Relaxed structures from a DFT study of one impact of a neutral 25 eV F atom on bare Si(100), with buckled dimers (p(2×2)); incident along the normal, on a line that passes 1.79 Å from Si at the top and 0.84 Å from Si 1.4 Å below the top

They can include metastable forms, forms that only their symmetry keeps from distorting, and reference structures, such as a clean host or a free molecule. Many lattices were held, and may come from another functional. Learned potentials proposed many of the starting structures, and made any amorphous part.

A slab after an impact (1 F, 32 H and 144 Si atoms, net moment 0.9 μB), relaxed in r2SCAN with the first 64 atoms held:
177
Lattice="10.8715 10.8715 0 -10.8715 10.8715 0 0 0 25.9" pbc="T T F"
H -1.903 3.509 2
H 3.515 3.532 2.007
H -0.791 4.62 2
H 4.622 4.638 2.007
H -4.622 6.233 2.007
H 0.791 6.251 2
H -3.515 7.339 2.007
H 1.903 7.362 2
H -7.338 8.945 2
H 3.533 8.945 2
H -1.92 8.968 2.007
H 8.951 8.968 2.007
H -6.227 10.056 2
H -0.814 10.074 2.007
H 4.644 10.056 2
H 10.057 10.074 2.007
H -10.057 11.669 2.007
H -4.644 11.687 2
H 0.814 11.669 2.007
H 6.227 11.687 2
H -8.951 12.775 2.007
H -3.533 12.798 2
H 1.92 12.775 2.007
H 7.338 12.798 2
H -1.903 14.381 2
H 3.515 14.404 2.007
H -0.791 15.492 2
H 4.621 15.51 2.007
H -4.622 17.105 2.007
H 0.791 17.123 2
H -3.515 18.211 2.007
H 1.903 18.234 2
Si 0 0 2.928
Si -2.718 2.718 2.928
Si 2.718 2.718 2.928
Si -5.436 5.436 2.928
Si 0 5.436 2.928
Si 5.436 5.436 2.928
Si -8.154 8.154 2.928
Si -2.718 8.154 2.928
Si 2.718 8.154 2.928
Si 8.154 8.154 2.928
Si -5.436 10.872 2.928
Si 0 10.872 2.928
Si 5.436 10.872 2.928
Si -2.718 13.589 2.928
Si 2.718 13.589 2.928
Si 0 16.307 2.928
Si -1.359 1.359 4.287
Si -4.077 4.077 4.287
Si 1.359 4.077 4.287
Si -6.795 6.795 4.287
Si -1.359 6.795 4.287
Si 4.077 6.795 4.287
Si -9.513 9.513 4.287
Si -4.077 9.513 4.287
Si 1.359 9.513 4.287
Si 6.795 9.513 4.287
Si -6.795 12.231 4.287
Si -1.359 12.231 4.287
Si 4.077 12.231 4.287
Si -4.077 14.948 4.287
Si 1.359 14.948 4.287
Si -1.359 17.666 4.287
Si -2.712 5.435 5.633
Si 5.438 8.148 5.641
Si -0.01 8.16 5.636
Si -8.16 10.884 5.63
Si 2.707 10.874 5.603
Si -5.413 13.561 5.634
Si 5.443 13.59 5.639
Si -2.705 16.274 5.594
Si -0.024 19.045 5.612
Si -0.003 2.726 5.664
Si 2.726 5.438 5.656
Si -5.435 8.155 5.664
Si -2.711 10.862 5.669
Si 8.151 10.887 5.665
Si 0.003 13.588 5.66
Si 2.719 16.31 5.66
Si 4.044 9.53 6.95
Si -4.066 17.585 6.926
Si -1.356 4.115 7.019
Si -4.048 6.779 7.004
Si 1.356 6.832 6.989
Si -6.82 9.539 6.994
Si -1.36 9.486 7.035
Si -9.497 12.23 7.009
Si -4.095 12.199 7.039
Si 1.383 12.205 6.991
Si 6.812 12.286 7.032
Si -6.741 14.935 6.972
Si -1.389 14.949 6.996
Si 4.106 14.941 7.009
Si 1.296 17.69 6.955
Si -1.345 20.39 7.005
Si -2.697 18.915 8.236
Si 2.72 8.191 8.345
Si 5.361 10.925 8.284
Si -8.088 13.592 8.321
Si 2.746 13.56 8.347
Si -0.069 16.361 8.332
Si 2.617 19.078 8.284
Si -2.713 2.806 8.427
Si -5.376 5.407 8.371
Si -0.013 5.519 8.36
Si -2.717 8.105 8.42
Si -5.473 10.835 8.431
Si 0.058 10.821 8.36
Si -10.841 10.866 8.388
Si -2.736 13.585 8.372
Si -5.368 16.259 8.351
Si 6.667 9.363 9.377
Si 3.934 17.609 9.463
Si 1.514 4.231 9.55
Si 4.16 6.836 9.587
Si -1.401 12.125 9.613
Si 1.232 14.875 9.55
Si -1.165 1.545 9.653
Si -4.193 9.35 9.769
Si 1.427 9.528 9.815
Si -9.479 9.557 9.815
Si -6.76 12.296 9.795
Si 4.111 12.256 9.799
Si -4.02 14.953 9.823
Si -1.375 17.716 9.799
Si -3.991 4.178 9.903
Si -1.316 6.843 9.857
F 7.825 10.298 10.09
Si 2.617 16.238 10.799
Si 0.228 2.897 10.885
Si 5.48 8.176 10.946
Si 2.825 5.527 10.952
Si -5.786 7.961 11.042
Si -2.759 10.77 10.972
Si -0.073 13.524 10.952
Si 0.073 8.207 11.228
Si 2.772 10.911 11.209
Si -8.116 10.963 11.189
Si -5.388 13.621 11.225
Si 5.531 13.586 11.177
Si -2.681 16.349 11.222
Si 0.02 19.079 11.186
Si -2.576 5.517 11.36
Si 8.828 11.578 11.632
Si 4.182 15.176 12.259
Si 1.48 17.599 12.323
Si 1.354 1.52 12.41
Si -1.029 4.11 12.406
Si 4.272 9.55 12.45
Si -3.949 12.16 12.431
Si 1.321 12.338 12.438
Si 4.144 4.274 12.47
Si 1.427 6.701 12.478
Si 6.691 6.834 12.473
Si -6.595 9.748 12.498
Si -1.271 9.715 12.484
Si -1.118 15.062 12.477
Si 9.55 9.558 12.628
Si 6.793 12.172 12.644
Si -5.601 6.335 12.806
Si -7.421 7.734 13.14
Si -1.888 12.998 13.146
Si 2.14 14.449 13.124
Si 2.076 3.569 13.198
Si 3.471 7.499 13.179
Si -3.244 8.769 13.216
Si 7.441 8.883 13.227
Si -2.134 2.329 13.461
Si -3.358 6.468 13.459
Si -0.512 0.673 13.578
Si 0.484 5.09 13.949
Si 5.037 5.932 13.914
Si -4.795 10.444 13.855
Si -0.346 11.426 13.886
Si 0.582 16.003 13.863
Si 5.874 10.443 13.964

A slab after an impact (1 F, 32 H and 144 Si atoms, net moment 1 μB), relaxed in r2SCAN with the first 64 atoms held:
177
Lattice="10.8715 10.8715 0 -10.8715 10.8715 0 0 0 25.9" pbc="T T F"
H -1.903 3.509 2
H 3.515 3.532 2.007
H -0.791 4.62 2
H 4.622 4.638 2.007
H -4.622 6.233 2.007
H 0.791 6.251 2
H -3.515 7.339 2.007
H 1.903 7.362 2
H -7.338 8.945 2
H 3.533 8.945 2
H -1.92 8.968 2.007
H 8.951 8.968 2.007
H -6.227 10.056 2
H -0.814 10.074 2.007
H 4.644 10.056 2
H 10.057 10.074 2.007
H -10.057 11.669 2.007
H -4.644 11.687 2
H 0.814 11.669 2.007
H 6.227 11.687 2
H -8.951 12.775 2.007
H -3.533 12.798 2
H 1.92 12.775 2.007
H 7.338 12.798 2
H -1.903 14.381 2
H 3.515 14.404 2.007
H -0.791 15.492 2
H 4.621 15.51 2.007
H -4.622 17.105 2.007
H 0.791 17.123 2
H -3.515 18.211 2.007
H 1.903 18.234 2
Si 0 0 2.928
Si -2.718 2.718 2.928
Si 2.718 2.718 2.928
Si -5.436 5.436 2.928
Si 0 5.436 2.928
Si 5.436 5.436 2.928
Si -8.154 8.154 2.928
Si -2.718 8.154 2.928
Si 2.718 8.154 2.928
Si 8.154 8.154 2.928
Si -5.436 10.872 2.928
Si 0 10.872 2.928
Si 5.436 10.872 2.928
Si -2.718 13.589 2.928
Si 2.718 13.589 2.928
Si 0 16.307 2.928
Si -1.359 1.359 4.287
Si -4.077 4.077 4.287
Si 1.359 4.077 4.287
Si -6.795 6.795 4.287
Si -1.359 6.795 4.287
Si 4.077 6.795 4.287
Si -9.513 9.513 4.287
Si -4.077 9.513 4.287
Si 1.359 9.513 4.287
Si 6.795 9.513 4.287
Si -6.795 12.231 4.287
Si -1.359 12.231 4.287
Si 4.077 12.231 4.287
Si -4.077 14.948 4.287
Si 1.359 14.948 4.287
Si -1.359 17.666 4.287
Si -2.723 5.432 5.63
Si 2.739 5.424 5.641
Si 5.441 8.147 5.638
Si 0.006 8.153 5.619
Si -8.169 10.879 5.628
Si 2.706 10.884 5.607
Si -5.415 13.568 5.624
Si -2.693 16.26 5.596
Si -0.005 19.034 5.638
Si -0.013 2.718 5.657
Si -5.442 8.155 5.663
Si -2.71 10.864 5.659
Si 8.129 10.899 5.664
Si 0.005 13.591 5.659
Si 5.434 13.615 5.658
Si 2.718 16.316 5.672
Si 4.063 9.552 6.944
Si -4.095 17.54 6.909
Si -1.375 4.099 7.002
Si -4.062 6.775 7.003
Si 1.392 6.83 6.951
Si -6.839 9.525 6.994
Si -1.334 9.49 6.998
Si 9.467 9.482 6.982
Si -9.539 12.195 7.002
Si -4.093 12.214 7.012
Si 1.393 12.231 6.999
Si -6.772 14.899 6.973
Si -1.378 14.938 7.016
Si 1.325 17.679 7.019
Si 6.799 12.311 7.051
Si 4.107 14.982 7.056
Si -2.756 18.869 8.222
Si 0.037 5.475 8.268
Si -2.669 8.091 8.345
Si 2.763 8.182 8.308
Si 0.067 10.827 8.332
Si 5.338 10.972 8.314
Si -8.119 13.538 8.313
Si -5.393 16.211 8.344
Si 10.803 10.849 8.353
Si -5.476 10.852 8.361
Si -2.726 13.555 8.375
Si 2.745 13.596 8.379
Si -0.066 16.344 8.375
Si 2.651 19.083 8.378
Si -2.747 2.85 8.465
Si -5.396 5.486 8.458
Si 6.645 9.376 9.35
Si 1.517 4.206 9.529
Si -1.202 1.56 9.649
Si 4.183 6.829 9.579
Si -4.118 9.411 9.612
Si -1.354 12.132 9.634
Si 1.31 14.942 9.637
Si -1.217 6.811 9.717
Si -6.851 6.859 9.714
Si 1.496 9.558 9.733
Si -6.824 12.206 9.777
Si -4.077 14.872 9.813
Si -1.466 17.649 9.8
Si 1.239 20.39 9.774
F 7.855 10.339 9.921
Si 4.114 12.337 9.857
Si -3.996 4.281 9.976
Si 0.184 2.921 10.871
Si 2.859 5.481 10.922
Si -2.698 10.696 10.899
Si 5.495 8.182 10.951
Si -0.042 13.532 10.961
Si 2.594 16.36 10.957
Si 0.189 8.162 11.056
Si -5.57 8.309 11.129
Si -8.338 10.964 11.112
Si 2.794 10.901 11.199
Si -5.461 13.515 11.2
Si -2.771 16.257 11.232
Si -0.126 19.034 11.179
Si -2.464 5.647 11.328
Si 5.481 13.731 11.293
Si 8.747 11.604 11.615
Si -1.457 9.237 12.301
Si -4.087 11.925 12.327
Si 1.245 1.521 12.404
Si -1.062 4.118 12.388
Si 1.443 6.668 12.404
Si 1.274 12.226 12.444
Si 1.201 17.53 12.423
Si 4.128 4.204 12.459
Si 6.651 6.801 12.483
Si -7.295 9.454 12.49
Si 4.265 9.533 12.454
Si -1.354 14.778 12.458
Si 4.02 15.222 12.502
Si 9.442 9.564 12.584
Si 6.728 12.205 12.657
Si -5.214 9.989 13.133
Si 2.039 3.544 13.156
Si -2.253 7.162 13.233
Si 3.463 7.47 13.153
Si -4.435 7.778 13.183
Si 7.379 8.867 13.241
Si 1.943 14.364 13.195
Si -6.375 6.548 13.345
Si -0.652 11.207 13.339
Si -2.181 2.342 13.446
Si -2.246 12.822 13.441
Si -0.594 0.656 13.58
Si 0.289 15.817 13.763
Si 2.65 18.681 13.842
Si 0.465 5.106 13.901
Si 4.997 5.884 13.906
Si 5.827 10.453 13.982
